Calculated properties

* iron nickel oxide (Fe3NiO) (space group Pm-3m): DFT (PBEsol) formation energy -0.21 eV/atom
* Fe2Pt3Mn3 (space group P4mm): DFT (PBEsol) (remark: doubtful) formation energy -0.09 eV/atom
* strontium zirconium niobium oxide (Sr2ZrNbO6) (space group P4/mmm): vdW-DF-cx (remark: doubtful: it includes the strain energy of another functional's geometry) formation energy -3.31 eV/atom
* Ga5InSbAs5 (space group P3m1): DFT (PBE) formation energy -0.28 eV/atom
* TiNi4GeO8 (space group F-43m): DFT (r2SCAN) (remark: not the ground state) formation energy -1.80 eV/atom
* barium yttrium tantalate (Ba2YTaO6) (space group P4/mmm): DFT (PBEsol) formation energy -3.22 eV/atom
* NiSiH6 (space group P4/mmm): DFT (LDA) formation energy 0.05 eV/atom
* Pb3Si3C2 (space group P3m1): DFT (LDA) formation energy 1.56 eV/atom
* intermetallic BaIn2Al2 (space group Imm2): PET-OMat-S (machine-learned potential) formation energy -0.28 eV/atom
* Pt6GeSi2 (space group P-62m): DFT (PBE) formation energy -0.51 eV/atom
* hafnium carbide (Hf8C5) (space group R-3m): rev-vdW-DF2 (remark: doubtful: it includes the strain energy of another functional's geometry) formation energy -0.85 eV/atom
* ordered GeS0.25Se0.75 (space group Pm): DFT (LDA) (remark: doubtful: it includes the strain energy of another functional's geometry) formation energy -0.23 eV/atom